Calculations on tetragonal Ag2SrGe2 [I4/mmm] with LDA yield a density of electronic states g(E) within roughly 0.2 eV on either side of the Fermi level of 0.296 states/eV per atom.
With LDA, we obtain for Ru3Al [Fm-3m] (on the lattice of Cu3Al) a density of electronic states g(E) within roughly 0.2 eV on either side of the Fermi level of 1.022 states/eV per atom, a Fermi-surface average of vF of 2.132 10⁵ m/s and a largest single-site spin moment (m_max) of 0.000 μB.
Calculations on ε-TiH2 [I4/mmm] (+2.25% shear strain between [001] and [110]) with r2SCAN yield a density of electronic states g(E) within roughly 0.2 eV on either side of the Fermi level of 0.317 states/eV per atom, a Fermi-surface average of vF of 2.805 10⁵ m/s, a direction-averaged ωp of 3.232 eV, a mean ρ0 × λ over crystal directions of 16.43 10⁻¹⁶ Ω m², a strain energy per atom of 0.195 meV per atom and a shear stress τ of 0.412 GPa.
Calculations on famatinite Cu3SbS4 [I-42m] (+1.5% [110]/[001] shear strain) with vdW-DF2 yield a density of electronic states g(E) within roughly 0.2 eV on either side of the Fermi level of 0.523 states/eV per atom, a strain energy per atom of 0.363 meV per atom and a shear stress τ of 0.343 GPa.
Calculations on tetragonal Hf2Ge [I4/mcm] ((001) in-plane biaxial strain of -2.4%) with PBE (remark: doubtful: the k-mesh, or the interpolation on it, may be too coarse) yield a density of electronic states g(E) within roughly 0.2 eV on either side of the Fermi level of 0.433 states/eV per atom.
With r2SCAN, we obtain for tetragonal MoTiTa [I4mm] a density of electronic states g(E) within roughly 0.2 eV on either side of the Fermi level of 1.338 states/eV per atom, a Fermi-surface average of vF of 3.279 10⁵ m/s, a direction-averaged ωp of 5.347 eV, an ab-plane unscreened plasma frequency of 5.987 eV, an intraband plasma frequency ωp (E ∥ c) of 3.752 eV and a mean ρ0 × λ over crystal directions of 6.846 10⁻¹⁶ Ω m².
As measured, unstrained Na (Im-3m) has a plasma energy of 5.91 eV (from optical plasma edge, core polarisation neglected). With LDA, we obtain for body-centered cubic Na (+2.25% [110]/[001] shear strain) a density of electronic states g(E) within roughly 0.2 eV on either side of the Fermi level of 0.456 states/eV per atom, a Fermi-surface average of vF of 10.77 10⁵ m/s, a direction-averaged ωp of 6.054 eV and a mean ρ0 × λ over crystal directions of 13.93 10⁻¹⁶ Ω m².
Calculations on tetragonal AlCuAg2 [I-4m2] with PBE+D3 yield a density of electronic states g(E) within roughly 0.2 eV on either side of the Fermi level of 0.298 states/eV per atom.